Simulation summary

Na3Hg2F8 (C2/m) by HSE06 -> computed Eg (one spin channel) 4.78 eV
NiHf2N2 (I4/mmm) by r²SCAN -> shear modulus 152 GPa, Young's modulus of elasticity 382 GPa, ν 0.25, density 12.6 g cm⁻³, hydrostatic bulk modulus 258 GPa, Ranganathan–Ostoja-Starzewski anisotropy index 0.25
PNF2 (Cmc2_1) by r2SCAN+rVV10 shifted to the HSE06 gap -> energy at which direct absorption first reaches 1 per micrometre 8.00 eV, computed blueshift of the absorption onset from the bandgap 0.34 eV, energy at which direct absorption first reaches 10 per micrometre 8.04 eV, α_dir(589 nm) 0.00 per μm, ideal solar cell efficiency for a 0.5 μm thick absorber with direct absorption only 0.0 %
RbBaCrCl6 (P-31c) by r2SCAN+U+rVV10 -> Cl 3p orbital occupancy per atom 5.6, VBM-referenced center of mass of the occupied Cl 3p partial DOS -1.36 eV
Sr4Bi2S (Cmce) by r2SCAN shifted to the HSE06 gap + spin-orbit coupling -> refractive index along the a axis at 589 nm 3.47, index of refraction along b at a wavelength of 589 nm 3.27, refractive index nc at 589 nm 3.26
KLuBeTe3 (Cmcm) by r2SCAN+rVV10 -> ΔEf -1.2 eV per atom
RbNaTeO4 (P63) by r²SCAN -> electron mass m* in the basal (ab) plane 0.62 m_0, electron mass parallel to the c-axis 0.69 m_0
C15H11FN2O3S (P-1) by r2SCAN+rVV10 -> E(VB) − E(VB−1) 0.01 eV
Na3LaHo2Se6 (C2/m) by r2SCAN+rVV10 -> average Bader volume of Na 9.6 Å^3, average Bader volume of La 21.5 Å^3, average Bader volume of Ho 16.1 Å^3, average Bader volume of Se 38.0 Å^3
CsAlP2O7 (P2_1/c) by r²SCAN -> average volume per atom 14 Å^3/atom
NaLi2LaAs2 (P-3m1) by r²SCAN -> average Bader volume of Na 9.1 Å^3, average Bader volume of Li 3.8 Å^3, average Bader volume of La 23.4 Å^3, average Bader volume of As 41.8 Å^3
NaMgTeI (P3m1) by r2SCAN+rVV10 shifted to the HSE06 gap -> no(589 nm) 2.22, refractive index nc at 589 nm 2.16